First-principles data

HISS gives a (100)-oriented film of BaCdBiF (slab thickness of about 9 Å, indexed in the ordered cell, Bi atoms nearest the surface replaced with P) a computed band gap of 1.08 eV.
r2SCAN+rVV10 gives Cr$_{3}$Ni$_{12}$Zn in P4/mmm a formation energy of -0.01 eV per atom.